First-principles data

## Co2Ag2Cu3 [R3m]
DFT-r2SCAN results
V/N: 13 Å^3/atom